Simulation summary

When PdSeSi (Pca2_1) is calculated with r2SCAN shifted to the HSE06 gap, the refractive index for 589 nm light polarised parallel to the a-axis is 4.90, the index of refraction along b at a wavelength of 589 nm is 5.63 and the refractive index nc at 589 nm is 4.97.